Simulation summary

DFT (PBEsol) predicts that LaYSe3 [P3m1] has a mean atomic volume of 27.3 Å3/atom.
PBE+D3(BJ) gives SnSSe [Imm2] an E_form of -0.20 eV per atom.
DFT (PBEsol) gives an ultrathin sheet of MoS2 (biaxial in-plane strain ε = +2.4%) an ionisation energy of 5.85 eV.
SevenNet-l3i5 (machine-learned potential) gives LiLaTi2O6 [P4/mmm] (remark: without LO-TO splitting) a highest phonon wavenumber at q = 0 (without LO–TO splitting) of 772 cm⁻¹.
DFT (PBE) predicts that ScPO4 [I-4] (+2.4% biaxial strain in the (001) plane, other dimensions held) has a strain energy of 13.86 meV per atom and a mean in-plane stress (negative in compression) of 4.050 GPa.
PBE+D4 gives InAlAsSb [Pmm2] a softest optical mode frequency at q = 0 (negative if unstable) of 52.12 cm⁻¹.
SevenNet-0 (machine-learned potential) gives Sc2YN3 [P-3m1] an E_form of -1.85 eV per atom.
HSE06@PBE gives NaLaZr2O6 [Imm2] (+2.4% (001) biaxial strain) a calculated direct gap Eg,dir of 5.740 eV.
DFT-LDA gives HfTaNb2N4 [Pmm2] (-1% (001) biaxial strain) (remark: doubtful) a strain energy of 4.645 meV per atom.
EAM (force field) predicts that FePtPd2Ni4 [Pmm2] (+1% (010) biaxial strain, out-of-plane dimension fixed) has a strain energy of 2.617 meV per atom and a mean in-plane stress (negative in compression) of 3.283 GPa.
PET-OMat-S+D3(BJ) (machine-learned potential) predicts that Ta2Mo2O11 [R-3m] (uniaxial [11-20] strain of +1.5%) has a strain energy of 1.273 meV per atom and an axial stress under uniaxial loading (tensile positive) of 1.726 GPa.
WC predicts that cubic spinel ZnIn2O4 (uniaxial [001] strain of -2.4%) has a mean atomic volume of 12.8 Å3/atom.
DFT (PBE) gives Lu2InN3 [Immm] a mean atomic volume of 13.3 Å3/atom.
DFT (PBE) gives TiNbSi2 [Cmmm] (-1.2% (001) biaxial strain) a mean atomic volume of 15.2 Å3/atom.
DFT (PBEsol) gives cubic perovskite SrNbO3 (remark: doubtful) an average DOS within approximately ±0.2 eV of the Fermi level of 0.236 states/eV per atom.
DFT (PBEsol) predicts that TiWO5 [Pm] (-1.2% uniaxial strain along [001]) has a mean atomic volume of 11.8 Å3/atom.